First-principles data

## 5-atom tin cluster supported on monolayer HfS₂ in the 1T phase, most stable structure that is 3D or stands on the surface
r²SCAN+rVV10 results
minimum Sn–Sn distance within the cluster: 2.82 Å
shortest adsorbate–S(surface) distance: 2.90 Å
overall charge state of the cluster from Bader charge analysis: 0.35 e
Hirshfeld net spin population N↑ − N↓ of the cluster: 0.0 μB
adhesion energy of the cluster to the support, without cluster relaxation energy (positive = attractive): 0.78 eV